Simulation summary

tetragonal Ba1 Fe1 P1 in P4/nmm
functional: PBEsol+DMFT
largest paramagnetic-state d-shell local moment at long times: 0.260 μB
max. instantaneous d moment: 1.708 μB
quasiparticle mass enhancement: 1.235

orthorhombic Hf1 O8 V3 in Pmmm, In_V center (site 1 of 3), 1 in 9
functional: HSE06
average DOS within approximately ±0.4 eV of the Fermi level: 0.032 states/eV per atom
spin polarization near the Fermi level: 100 %
total magnetization of the cell: 7 μB
maximum atom-resolved spin moment: 0.959 μB